First-principles data

formula	space group	case	functional	min. optical phonon freq. at Γ (imag. as negative) [cm^-1]
Ca₃AlO	Pm3̄m	+1% axial strain along [110] at fixed cross-section	MACE-MPA-0 (machine-learned potential)	124.4
ZnBiI	Cmcm	-	r2SCAN+D3(BJ)	12.89